DFT results

harmonic transition-state theory on RPBE//rev-vdW-DF2 run on the reaction N2H4* → NH2NH* + H* on Ru(10-15) precovered with 2.2 tmm per nm², 1.35 nm² cell, tmm: trimethylenemethane (remark: the layer has a lower arrangement that the search missed; counts from the reactant's rearranged layer; the search may have missed a lower arrangement of the layer; any barrier to entering the layer is left out) finished: log10 of the reactive sticking coefficient at 300 °C, neglecting site blocking by the layer = -0.5
harmonic transition-state theory on rev-vdW-DF2 run on elementary step Mo(acac)3* → Mo(acac)2* + acac* on Mo(110) with 4.6 CH3 nm⁻² preadsorbed, 1.75 nm² cell, acac: acetylacetonate (remark: this method missed its lab check on clean surfaces' barriers; any barrier to entering the layer is left out; may be too fast, as any rise to the separated fragments isn't counted) finished: log10 of the reactive sticking coefficient at 300 °C, neglecting site blocking by the layer = 0.0
harmonic transition-state theory on rev-vdW-DF2 run on the reaction Ir(cod)(Cp)* → Ir(cyclo[CCH2CH2CHCHCH2CH2CH])(Cp)* + H* on Ir(211) precovered with 7.7 CO per nm², 1.82 nm² cell, cod: 1,5-cyclooctadiene (remark: this method missed its lab check on clean surfaces' barriers; any barrier to entering the layer is left out; may be too fast, as any rise to the separated fragments isn't counted) finished: log10 of the reactive sticking coefficient at 300 °C, neglecting site blocking by the layer = 0.0
harmonic transition-state theory on optB88-vdW//rev-vdW-DF2 run on reaction Rh(cod)(Cp)* → Rh(cod)* + (Cp)* on Rh(111) precovered with 1.3 (Cp) per nm², 1.57 nm² cell, cod: 1,5-cyclooctadiene (remark: the same calculation in rev-vdW-DF2 missed its lab check on clean surfaces' barriers; the path may rise further; any barrier to entering the layer is left out; only an estimate, as no saddle converged; may be too fast, as any rise to the separated fragments isn't counted) finished: log10 of the reactive sticking coefficient at 300 °C, neglecting site blocking by the layer = 0.0